Task: estimate the PBEsol result for CaSr₃S₃O (P4/mmm, tetragonal).
Answer: cell volume per atom 23.7 Å3/atom

Task: estimate the PBEsol result for InGa3Al3P7 (R3m).
Answer: formation energy from the elements -0.43 eV per atom

Task: estimate the MACE-MPA-0 (machine-learned potential) result for GaInIr₂Ca₄N₂ (I4/mmm, tetragonal).
Answer: incompressibility 62 GPa

Task: estimate the SevenNet-0 (machine-learned potential) result for PdNi₃Ru₄P₄ (P4̄3m, cubic).
Answer: VRH shear modulus G 41.27 GPa, Young's modulus (Voigt–Reuss–Hill average) 116.2 GPa, Γ-point frequency of the computational cell's topmost phonon branch 398.2 1/cm, formation energy referenced to the F4̄3m phases of RuPdP and RuNiP 9.785 meV per atom, Hill-averaged Poisson ratio 0.407 and polycrystalline longitudinal sound velocity 5.675 km s⁻¹

Q: What does OFR2 give for SnPdRh₂ (I4/mmm, tetragonal) (remark: doubtful: it includes the strain energy of another functional's geometry)?
A: The formation energy from the elements is -0.27 eV per atom.

Q: What does SevenNet-l3i5 (machine-learned potential) give for W₃Ge (Pm3̄n, cubic) (on the lattice of Cr3Ge)?
A: The softest optical mode frequency at q = 0 (negative if unstable) is 113.0 1/cm.

Q: What does rev-vdW-DF2 give for CuIr₂La₂ (Immm, orthorhombic) (remark: doubtful: it includes the strain energy of another functional's geometry)?
A: The formation energy from the elements is -0.59 eV per atom.

Task: estimate the PBEsol result for WTaC (Cm, monoclinic).
Answer: formation energy from the elements -0.41 eV per atom